First-principles data

DFT-PBE run on Au3RbSe2 [P-3m1, No. 164], -0.75% uniaxial strain along [0001] finished: theoretical direct band gap = 2.034 eV